Calculated properties

crystal  space group  method  remark  heat of formation [eV atom⁻¹]
Mg4GaPb5  P4/mmm  SevenNet-0 (machine-learned potential)  -  -0.02
Mn2Ru5Co  P3m1  SevenNet-l3i5 (machine-learned potential)  -  0.07
MnIr4CuGa2  P4/mmm  DFT-PBEsol  -  -0.24
Y3Cu3AlIn2  Ama2  BEEF-vdW  doubtful: it includes the strain energy of another functional's geometry  -0.42
CeAg2In  P42/mmc  DFT-PBEsol  -  -0.03
Hf2OsAl3  P63/mmc  MACE-MPA-0 (machine-learned potential)  -  -0.57
CuSnAgIn  Pmm2  SOGGA11  -  0.03
Cd6Co  R-3  DFT-HSE06  doubtful  0.05
HfTi3MoS10  P3m1  rev-vdW-DF2  -  -1.35
NbIr8  I4/mmm  SevenNet-0 (machine-learned potential)  -  -0.23
Sn2ZrS4Se2  C2/m  DFT (LDA)  doubtful: it includes the strain energy of another functional's geometry  -0.80
Sn2Cr3Te8  C2/m  DFT-PBEsol  -  -0.14
CoNi2  Cmcm  DFT-HSE06  -  -0.12
La5BiSe4  I4/m  DFT-PBEsol  -  -1.81
C2H6Hg  P21/c  rVV10  -  -0.05
InAl2Sb3  Imm2  DFT-r2SCAN  -  -0.25
RbKCdO2  I4mm  DFT-PBEsol  -  -1.12
Ir4As4TeS3  R3  MACE-MPA-0+D3(BJ) (machine-learned potential)  -  -0.57
Mg2NiSe4  Imma  DFT-PBEsol  doubtful: it relaxed to a cell whose proportions differ from the given one's by over 8%  -0.62
SrSnCuSe3  P21/m  DFT-PBEsol  -  -0.84
LaSc3As4Se4  Pm  SCAN  doubtful: it includes the strain energy of another functional's geometry  -1.42
BeHg4Se5  I-4  DFT-r2SCAN  -  -0.36
Lu3RhO  R-3c  DFT-PBEsol  -  -1.54
Sc3AsS3  P21/m  DFT-HSE06  -  -1.93